1. WRh in Pmma, no. 51: r2SCAN+SOC density of states N(E) averaged over approximately E_F ± 0.2 eV 0.719 states/eV per atom, ⟨v_F⟩ 4.948 10⁵ m/s
2. TiZn₂Sb in P4/mmm, no. 123: DFT (LDA) (remark: doubtful) ⟨v_F⟩ 4.410 10⁵ m/s
3. HfTiMoZn in P4mm, no. 99: DFT (PBEsol) elastic constant C13 101.5 GPa, elastic constant C33 175.0 GPa, elastic constant C44 36.69 GPa, unscreened plasma energy averaged over polarisation directions 4.594 eV, basal-plane Drude plasma energy ħω_p 4.963 eV, intraband plasma frequency ω_p (E ∥ c) 3.749 eV
4. CaTlSbBr2F4 in C2: DFT (PBEsol) (remark: doubtful) CBM effective mass 0.68 m₀
5. In5B2Sb7 in I-4m2: DFT (PBEsol) volume per atom 29.2 Å³ per atom